According to an independent-particle absorption spectrum (r²SCAN, shifted to HSE06's gap), LiCdBO3 [P-1] (gap: HSE06, wavelength: 589, thickness: 500) has a theoretical absorption onset offset E$_{onset}$ − E$_g$ of 0.82 eV, an optical constant n at 589 nm of 1.75 and a birefringence at 589 nm of 0.080. At the an independent-particle absorption spectrum (r²SCAN, shifted to HSE06's gap) level, In$_2$TeSe$_4$ [I4/m, tetragonal] shows a theoretical absorption onset offset E$_{onset}$ − E$_g$ of 0.16 eV, a birefringence at 589 nm of 1.074 and an optical constant n at 589 nm of 3.71. According to an independent-particle absorption spectrum (r²SCAN, shifted to HSE06's gap), NaLuGeO4 [Pnma] (gap: HSE06, wavelength: 589, thickness: 500) has a theoretical absorption onset offset E$_{onset}$ − E$_g$ of 0.16 eV, an optical constant n at 589 nm of 1.75 and a birefringence at 589 nm of 0.026. At the an independent-particle absorption spectrum (r²SCAN, shifted to HSE06's gap) level, InSbS$_4$ [P2/m, monoclinic] (gap: HSE06, wavelength: 589, thickness: 500) shows a theoretical absorption onset offset E$_{onset}$ − E$_g$ of 0.65 eV, an optical constant n at 589 nm of 2.92 and a birefringence at 589 nm of 0.100. According to an independent-particle absorption spectrum (r²SCAN, shifted to HSE06's gap), Ge3TeSe2 [P3m1] has a theoretical absorption onset offset E$_{onset}$ − E$_g$ of 0.15 eV, a birefringence at 589 nm of 0.208 and an optical constant n at 589 nm of 5.91. At the r²SCAN+U level, trivanadium heptaoxide [C2/c, monoclinic] (gap: own, wavelength: 589, thickness: 200) shows a theoretical absorption onset offset E$_{onset}$ − E$_g$ of 0.69 eV, a theoretical Kane energy E$_P$ of the lowest direct interband transition of 0.00 eV, an optical constant n at 589 nm of 2.63 and a birefringence at 589 nm of 0.141. According to an independent-particle absorption spectrum (r²SCAN, shifted to HSE06's gap), NbCuO$_3$ [C2/m, monoclinic] (gap: HSE06, wavelength: 589, thickness: 500) has a theoretical absorption onset offset E$_{onset}$ − E$_g$ of 0.06 eV, an optical constant n at 589 nm of 2.45 and a birefringence at 589 nm of 0.252. At the an independent-particle absorption spectrum (r²SCAN, shifted to HSE06's gap) level, Sb2S3 [Pnma] shows a theoretical absorption onset offset E$_{onset}$ − E$_g$ of 0.20 eV, a birefringence at 589 nm of 0.965 and an optical constant n at 589 nm of 4.47. When it is measured, the size of the birefringence is 0.61 (stibnite, single crystal, at 610 nm, difference of two measured principal indices) and the refractive index is 3.308 (at 1550 nm, crystalline state, ellipsometry). According to an independent-particle absorption spectrum (r²SCAN, shifted to HSE06's gap), Nb$_2$Sn$_3$ZnO$_9$ [Cm, monoclinic] (gap: HSE06, wavelength: 589, thickness: 500) has a theoretical absorption onset offset E$_{onset}$ − E$_g$ of 0.69 eV, an optical constant n at 589 nm of 2.43 and a birefringence at 589 nm of 0.069. At the an independent-particle absorption spectrum (r²SCAN+rVV10, shifted to HSE06's gap) level, AlInS$_3$ [P6$_1$, hexagonal] shows a theoretical absorption onset offset E$_{onset}$ − E$_g$ of 0.16 eV, a birefringence at 589 nm of 0.003 and an optical constant n at 589 nm of 2.40. At the an independent-particle absorption spectrum (r²SCAN, shifted to HSE06's gap) level, Ga$_2$InSb$_3$ [Cc, monoclinic] shows a theoretical absorption onset offset E$_{onset}$ − E$_g$ of 0.08 eV, a birefringence at 589 nm of 0.165 and an optical constant n at 589 nm of 4.71. According to an independent-particle absorption spectrum (r²SCAN, shifted to HSE06's gap), ScBiO$_4$ [P2/c, monoclinic] has a theoretical absorption onset offset E$_{onset}$ − E$_g$ of 0.24 eV. At the an independent-particle absorption spectrum (r²SCAN+rVV10, shifted to HSE06's gap) level, CaMg2H6 [P4/mmm] shows a theoretical absorption onset offset E$_{onset}$ − E$_g$ of 0.09 eV, a birefringence at 589 nm of 0.066 and an optical constant n at 589 nm of 1.90. According to an independent-particle absorption spectrum (r²SCAN, shifted to HSE06's gap), barium digermanate [Pbam, orthorhombic] has a theoretical absorption onset offset E$_{onset}$ − E$_g$ of 0.74 eV, a birefringence at 589 nm of 0.073 and an optical constant n at 589 nm of 1.96. According to an independent-particle absorption spectrum (r²SCAN, shifted to HSE06's gap), ZnMg$_2$Te$_3$ [Cc, monoclinic] (gap: own, wavelength: 589, thickness: 500) has a theoretical absorption onset offset E$_{onset}$ − E$_g$ of 0.04 eV, an optical constant n at 589 nm of 2.59 and a birefringence at 589 nm of 0.012. According to an independent-particle absorption spectrum (r²SCAN, shifted to HSE06's gap), silicon(IV) sulfide [Fdd2, orthorhombic] (gap: HSE06, wavelength: 589, thickness: 500) has a theoretical absorption onset offset E$_{onset}$ − E$_g$ of 0.15 eV, an optical constant n at 589 nm of 2.27 and a birefringence at 589 nm of 0.067.